- Zn6Mo [Fm-3m]: HSE (remark: doubtful: it includes the strain energy of another functional's geometry) formation energy 0.0 eV per atom
- TiMo2NbC4 [Pmm2]: MACE-MPA-0 (machine-learned potential) formation energy -0.4 eV per atom
- SrMgAu2Ge2 [P-3m1]: PBEsol+SOC (remark: doubtful: it includes the strain energy of another functional's geometry) formation energy -0.6 eV per atom
- CdSbSe3 [R-3]: DFT-LDA formation energy -0.1 eV per atom
- TaSi5C6 [P3m1]: GGA-PBEsol formation energy -0.1 eV per atom
- scheelite-type yttrium arsenate: HSE formation energy -2.5 eV per atom
- AlIrRuHf [F-43m]: PET-OMAD-S (machine-learned potential) formation energy -0.9 eV per atom
- HgAg2GeSSe3 [Cm]: GGA-PBEsol formation energy -0.2 eV per atom
- InNiZnSc [F-43m]: HSE formation energy -0.4 eV per atom
- AlGaHf [P4/nmm]: GGA-PBEsol formation energy -0.4 eV per atom
- GaBP2 [P-4m2]: DFT-LDA formation energy -0.2 eV per atom
- CrB-type NbB [Cmcm]: GGA-PBEsol formation energy -0.8 eV per atom
- Cu3CdZn2Te6 [P3m1]: HSE (remark: doubtful: it includes the strain energy of another functional's geometry) formation energy -0.3 eV per atom
- AlCoRu [Cmcm]: HSE formation energy -0.4 eV per atom
- AgHI2 [I4/mcm]: r²SCAN formation energy -0.1 eV per atom
- V3Zr3C5N [P4/mmm]: r2SCAN+D3(BJ) formation energy -0.7 eV per atom
- Sr2AgAuPSb [Cm]: GGA-PBEsol formation energy -0.8 eV per atom
- Ga4CuIr [I422]: r²SCAN formation energy -0.2 eV per atom
- Ga3AlP2AsSb [Pmm2]: GGA-PBEsol formation energy -0.3 eV per atom
- HgSnMgPbTe4 [P2/m]: HSE formation energy -0.4 eV per atom
- Ti2VSiC4 [P3m1]: OFR2 formation energy -0.2 eV per atom
- ZnCdI3Br [P1]: rev-vdW-DF2 (remark: doubtful: it includes the strain energy of another functional's geometry) formation energy -0.9 eV per atom
- Ga2Sr3As4 [C2/c]: HSE formation energy -1.0 eV per atom
- AlB2N2P [I-4m2]: PET-OMAD-S+D3(BJ) (machine-learned potential) formation energy -0.7 eV per atom
- Mg3HfTi2N6 [C2/m]: r2SCAN+D3(BJ)-ATM (remark: doubtful: it includes the strain energy of another functional's geometry) formation energy -1.6 eV per atom
- LiYSe2 [R3m]: WC (remark: doubtful: it includes the strain energy of another functional's geometry) formation energy -1.7 eV per atom
- TaRu5 [P4/mmm]: HSE formation energy 0.1 eV per atom
- In2KCsO2 [Cm]: GGA-PBEsol formation energy -1.1 eV per atom
- CaGeC [P4/nmm]: DFT-LDA formation energy 0.1 eV per atom
- HgSiS [Pmn21]: r²SCAN formation energy 0.0 eV per atom
- AlAuTa [I4mm]: GGA-PBEsol formation energy -0.3 eV per atom
- MoTi3Si4 [Pmm2]: vdW-DF3-opt2 (remark: doubtful: it includes the strain energy of another functional's geometry) formation energy -0.4 eV per atom